Computed values

1. AgBi2Ca (P4/nmm): r²SCAN+rVV10 shear elastic modulus 18.0 GPa, modulus of elasticity 48.1 GPa, negative ratio of transverse to axial strain 0.34, theoretical density 8.80 g/cm3, bulk modulus 48.5 GPa, universal anisotropic index 0.35
2. BiK3S3 (P213): r²SCAN+rVV10 avg. Bader charge (K) 0.81 e, avg. Bader charge (Bi) 1.07 e, avg. Bader charge (S) -1.16 e
3. AsBi3Te6 (R3m): r²SCAN+rVV10 shear elastic modulus 19.3 GPa, modulus of elasticity 47.8 GPa, negative ratio of transverse to axial strain 0.24, theoretical density 7.33 g/cm3, bulk modulus 27.8 GPa, universal anisotropic index 1.7
4. PaSe6Tl2Zr2 (C2/m): r²SCAN+rVV10 Pa local moment 0.96 μ_B, Zr local moment 0.47 μ_B
5. MnMoTi2 (P4/mmm): r²SCAN magnetic moment per atom 0.00 μB/atom
6. Sc2Pt5Al (Pbam): r²SCAN reflectance at 450 nm 56 %, reflectance at 550 nm 60 %, reflectance at 633 nm 58 %, reflectance at 650 nm 58 %
7. ZnCoFe4O8 (R3m): r²SCAN+U d_NN(Fe–O) 1.90 Å, d_NN(Co–O) 1.95 Å, d_NN(Zn–O) 2.07 Å
8. Ag2F7Si (C2/c): r²SCAN+rVV10 shifted to the HSE06 gap calculated E_onset − E_g 0.00 eV, energy at which direct absorption first reaches 10 per micrometre 1.39 eV, ideal solar cell efficiency for a 0.5 μm thick absorber with direct absorption only 33.6 %
9. Sc3CoIn3Sn2 (P-62m): r²SCAN d_NN(Co–In) 2.70 Å, d_NN(Sc–Co) 2.77 Å, d_NN(In–Sn) 2.88 Å
10. CaRuSi (P4/nmm): r²SCAN Re ε_r at 633 nm wavelength 4.8, imaginary permittivity ε″ at 633 nm 11
11. AgCoSn4 (C2/c): r²SCAN magnetic moment per atom 0.13 μB/atom
12. CoLa8Ni2Ru (P2/m): r²SCAN magnitude of the Ni quadrupole coupling constant 30.8 MHz, frequency of the uppermost Ni NQR line 16.1 MHz, principal EFG component V_zz at the Ru site 7.70 ×10²¹ V/m², (V_xx − V_yy)/V_zz at the Ru site 0.70, magnitude of the Ru quadrupole coupling constant 85.6 MHz, frequency of the uppermost Ru NQR line 23.8 MHz